Computed values

When orthorhombic Sr2Rh3 (010) (Cmce) (slab: large) is calculated with BEEF-vdW, on RPBE's structures, the adsorption energy of H by BEEF-vdW is -0.49 eV, the adsorption energy of CH3 by BEEF-vdW is 0.43 eV and the adsorption energy of H less that of CH3 by BEEF-vdW is -0.93 eV.